Computed values

[r2SCAN] Mg₃Si₂ (space group P4/mbm): density of states within about 0.4 eV of the Fermi energy = 0.263 states/eV per atom
[mBEEF] In₇GaP₃As₅ (space group P1), neutral As-on-In antisite (As_In) (site 6 of 7), 32-atom cell: calculated HOMO-LUMO energy gap ΔEHL = 0.046 eV
[r2SCAN+rVV10] Sr2MnS2F2 (space group P-4m2), Cr substituting for Mn, 1 in 4: energy of substitution = 1.3 eV
[PBEsol] La₃GaAl₄O₁₂ (space group Cm): me* = 0.51 m0
[N12-SX] Sc2Si3 (space group Fdd2), (100) surface, 9.0 Å film: calculated energy band gap = 0.0 eV
[WC] Rb3BiF6 (space group R3), neutral Rb vacancy (site 2 of 3), 30-atom cell: net spin magnetization integrated over the cell = 1 μB, largest single-site spin moment (m_max) = 0.209 μB
[HSE12s] Mg2ScCu (space group C2/m), Li substituting for Mg (12-fold site), 1 in 16: density of states within about 0.4 eV of the Fermi energy = 0.570 states/eV per atom
[WC] Sc₂MnPd₉ (space group P4/mmm), neutral O in an interstitial position (Oᵢ), 24-atom cell: density of states within about 0.4 eV of the Fermi energy = 0.658 states/eV per atom, electron spin polarization in an energy window around EF = 3.37 %, net spin magnetization integrated over the cell = 8.631 μB, largest single-site spin moment (m_max) = 4.098 μB
[HSE06] RuIr2Co, (100) film, about 8 Å thick ({110} on the underlying tetragonal axes), with Pt for the outermost Ru (remark: doubtful): work function Φ = 5.0 eV
[HSE06] SrScIn, (100)-oriented film, about 7 Å thick (on the ordered crystal's own axes): work function Φ = 3.4 eV
[r2SCAN] Ca2Ta25C27 (space group Immm), close pair (remark: doubtful): pair interaction energy E_int (negative values indicate attraction) = 0.125 eV
[r2SCAN] FeCo₅(110) surface (space group P4/mmm), 3.5 Å film (remark: doubtful: it includes the strain energy of another functional's geometry): surface energy per unit area = 2.4 J m⁻²
[r2SCAN+SOC] MgSc4In3 (space group Pmma), Zr substituting for Sc (site 2 of 2), 1 in 16: energy of substitution = 0.4 eV
[r2SCAN+D3(BJ)-ATM] Al₃B₂As₅(11-20) surface (space group R3m), 7.5 Å film: surface energy per unit area = 0.8 J m⁻²
[PBEsol] SnGe₃S₂Se₂(11-20) surface (space group R3m), 7.8 Å film: mean nearest-neighbour distance = 2.505 angstrom, z_max − z_min of the slab's atomic positions = 6.137 angstrom, shortest interatomic distance = 2.419 angstrom
[HISS] Ba₄Cu₃ (space group C2/m): density of states within about 0.4 eV of the Fermi energy = 0.705 states/eV per atom